{"compound": "monoclinic HfO2", "system": "defect pair of the O vacancy and a Sr-for-Hf substitution, O site, CN = 3 (Hf), d_avg = 2.08 Å, M = 0 μB (q = 0), 1 μB (q = -1)", "method": "hybrid DFT (HSE06)", "remark": "such barriers missed their lab check, and real ones can be far lower", "ΔEb for electron capture, q = 0 (classical, from potential energy curves along the configuration coordinate) [eV]": 0.00, "Marcus barrier height for electron trapping at the defect with charge 0 [eV]": 0.00}
{"compound": "LaF3(0001)", "system": "ligand transfer F* + BCl3 → Cl* + BFCl2, which hands Cl to a top La atom (originally bonded to 9 F; already with 1 Cl in place of as many F), 1.33 nm² cell", "method": "transition-state theory on r2SCAN+rVV10", "remark": "this method missed its lab check on barriers; a lower path may exist; other bonds change too", "log10 k_ads→TS (s⁻¹) at 150 °C, adsorbed state as reactant": 6.4, "log10 k_ads→TS (s⁻¹) at 250 °C, adsorbed state as reactant": 7.7, "log10 k_ads→TS (s⁻¹) at 350 °C, adsorbed state as reactant": 8.5}
{"compound": "GaAs(110) with OH on every surface Ga and H on every surface As, one per atom", "system": "reaction O-H* + Si2Cl6 → O-Si(SiCl3)Cl2* + HCl (first ligand exchange; SiCl3 = trichlorosilyl), 1.35 nm² surface cell", "method": "ωB97M-V//r2SCAN+rVV10", "remark": "r2SCAN+rVV10 missed its lab check on barriers; a lower path may exist", "energy barrier measured from the adsorbed state [eV]": 0.24, "ΔE‡ measured from the infinitely separated reactants [eV]": -0.55, "reverse activation energy from the adsorbed products [eV]": 0.63, "Ea,overall incl. desorption (largest energy increase from any state to a later one) [eV]": 0.24}
{"compound": "H-occupied O vacancy in amorphous In-Sn oxide with In:Sn = 1:1", "system": "mean of the values at the individual sites", "method": "HSE06 + transition-state theory with r2SCAN prefactors", "remark": "a learned potential made the glass; not checked against measurements", "log10 k_hop(100 °C) in s⁻¹, minimum-Ea transfer of H from a metal cation to a lattice oxygen giving OH, charge state +1": 2.9, "log10 k_hop(250 °C) in s⁻¹, minimum-Ea transfer of H from a metal cation to a lattice oxygen giving OH, charge state +1": 5.8, "log10 k_hop(400 °C) in s⁻¹, minimum-Ea transfer of H from a metal cation to a lattice oxygen giving OH, charge state +1": 7.5}
{"compound": "GaN", "system": "defect pair of a Mn-for-Ga substitution and a F-for-N substitution, charge +2, spin 2, about Cs symmetry, nucleus: Ga with 4 N at 1.94 to 1.97 Å, 3.3 Å from the atom with the most spin", "method": "PBEsol on HSE06 geometries", "e²qQ/h for ⁶⁹Ga [MHz]": 6.59, "spin-up minus spin-down electron count in the atom's Voronoi cell [electrons]": 0.012}
{"compound": "amorphous Ga-Zn-O with Ga:Zn = 1:5", "system": "O atom (bonded to 1 Ga and 3 Zn at 1.85 to 2.23 Å), pristine structure from quench run 4", "method": "HSE06 on r2SCAN geometries", "remark": "such values missed their lab check; a learned potential made the glass", "¹⁷O QCC (C_Q) [MHz]": 4.01}
{"compound": "F-terminated bixbyite Y2O3(111) (3.1 F nm⁻²)", "system": "top Y atom (originally bonded to 3 O and 3 F) carrying 3 HCOO (the surface has 3 F fewer), 1.94 nm² surface cell", "method": "r2SCAN+rVV10", "remark": "a state may be metastable", "Bader charge of the Y atom [e]": 2.21, "total ligand charge by Bader partitioning [e]": -2.49, "displacement of the Y atom toward the vacuum [Å]": -0.10, "length of the shortest bond between Y and a surface atom [Å]": 2.16, "remaining back-bond count of the Y atom to the surface": 3}
{"compound": "B-Ta2O5", "space_group": "C2/c", "system": "Fe on Ta's site", "method": "r2SCAN with HSE06 band edges", "remark": "this method missed its lab check", "most positive thermodynamically stable charge state [e]": 1, "lowest stable charge state q [e]": -3}
{"compound": "ZnO", "system": "defect pair of a Li interstitial and a N-for-O substitution, charge 0, Cs symmetry, local vibrational mode: the 6th highest of 6, mostly of atoms other than the defect's N and Li, in a phonon gap", "method": "DFT (r2SCAN)", "remark": "its lab check passed, but had no case like this", "¹⁶O → ¹⁸O isotope shift of the harmonic frequency for an O atom 1.91 Å from the defect Li atom [1/cm]": -13.9}
{"compound": "non-crystalline In–Ga–Zn oxide with [In]:[Ga]:[Zn] = 4:1:1", "system": "O atom (bonded to 2 In and 2 Ga at 1.84 to 2.48 Å), pristine structure from quench run 7", "method": "DFT (r2SCAN)", "remark": "such values missed their lab check; a learned potential made the glass", "¹⁷O QCC (C_Q) [MHz]": -3.80, "electric field gradient asymmetry parameter": 0.50}
{"compound": "clean (111) surface of Cu2O", "system": "surface O atom (bonded to 3 Cu, and to Si of the adsorbate; level with the adsorbate-free surface's top heavy atom) beside reacted SiHCl3 (split into Cl2HSi (on Cu and O) and Cl (on Cu)), adsorption density 0.81 nm⁻²", "method": "r2SCAN ΔSCF on r2SCAN+rVV10 geometries", "remark": "its lab check passed, but had no case like this; another termination may be more stable; the surface is metastable, as it has a lower form; includes a rearrangement of the slab; other products may be lower", "O 1s core-level binding energy (CLBE, from the surface's pre-adsorption vacuum level, aligned to one measured peak) [eV]": 537.36, "O 1s BE shift from the substrate signal [eV]": 1.63, "initial-state term of ΔEB(O 1s) relative to the substrate line [eV]": 0.78, "ΔBE_final(O 1s) vs. substrate peak [eV]": 0.85}
{"compound": "2H-MoS2", "system": "P interstitial", "method": "hybrid DFT (HSE06)", "remark": "a lower state may be missing; this method missed its lab check on levels", "classical barrier for nonradiative electron capture in the 0 charge state [eV]": 3.34}